hybrid DFT (HSE06) gives Sc4HfTiIn6 (I4/mmm) (+0.75% biaxial strain in the (001) plane) (remark: doubtful) a ΔE vs. the undeformed cell of 1.167 meV per atom and a mean in-plane stress (negative in compression) of 1.114 GPa.
MACE-MPA-0+D3(BJ) (machine-learned potential) gives CdI2-type vanadium diiodide (under uniaxial strain of +3% in the [11̄00] direction, other dimensions fixed) a ΔE vs. the undeformed cell of 5.854 meV per atom and a uniaxial stress σ (positive in tension) of 1.901 GPa.
DFT (LDA) gives cubic tin disulfide (Fd3̄m, cubic) (under uniaxial strain of -3.6% in the [001] direction, other dimensions fixed) a ΔE vs. the undeformed cell of 7.018 meV per atom and a uniaxial stress σ (positive in tension) of -2.862 GPa.
PET-MAD-S 1.6 (machine-learned potential) gives monoclinic Ca₃AlGa₂Si₂NbO₁₄ (C2, monoclinic) (uniaxially strained by -0.5% along [100]) a ΔE vs. the undeformed cell of 0.111 meV per atom and a uniaxial stress σ (positive in tension) of -0.575 GPa.